First-principles data

At the DFT (PBEsol) level, indium at the Σ3 (110) twist boundary in body-centered cubic molybdenum (one solute per 0.84 nm² of boundary area) (remark: only its sign in r2SCAN was checked against measurements) shows a ΔW_sep per solute atom (Rice-Wang), as-cleaved solute site, negative for embrittlement of -2.06 eV. According to DFT (r2SCAN), In at the (20-21)[1-210] symmetric tilt grain boundary in hcp Ru (one solute atom per 0.72 nm²) (remark: only its sign was checked against measurements; the host has moments that may be an artifact) has a Rice-Wang embrittlement energy per solute atom, signed negative for embrittlers and positive for cohesion enhancers, solute at its lowest-energy site on either fracture surface of -1.56 eV and a Δ(2γ_int), solute at its most stable site on either fracture surface of -0.35 J m⁻².